Within r2SCAN meta-GGA, a (001)-oriented slab of Zr2ZnC (≈9-Å-thick layer, indices in the ordered crystal's lattice basis) is found to have a DOS within ~0.2 eV of EF of 0.585 states/eV per atom. Within r2SCAN meta-GGA, Ti3Pd4In2 (space group P-3m1) is found to have a DOS within ~0.2 eV of EF of 0.771 states/eV per atom, a spin polarisation in the vicinity of the Fermi level of 15.43 % and a largest local magnetic moment (spin contribution) of 0.893 μ_B. LaRuZn (space group P-62m) was studied in MS-B86bl, where its DOS within ~0.2 eV of EF equals 0.615 states/eV per atom. Sc3S2 (space group R-3c) was studied in HSE06 hybrid DFT, where its DOS within ~0.2 eV of EF equals 0.548 states/eV per atom.